{"formula": "CuSO4", "sg": "P21/m", "xc": "r²SCAN+rVV10", "formation energy [eV per atom]": -1.16, "observed": "CuSO4 (chalcocyanite, Pnma): formation enthalpy -184.36 kcal/mol"}